Computed values

| Compound | Case | Method | Remark | Solute segregation energy, referenced to a substitutional site in bulk CuAl2 (negative values favour segregation) [eV] |
|---|---|---|---|---|
| aluminum substituted for copper at the (112)[1-10] symmetrical tilt grain boundary in theta-CuAl2 | on an Cu site 1.5 Å from the boundary plane, one antisite atom per 0.83 nm² | r²SCAN | not checked against measurements | 0.07 |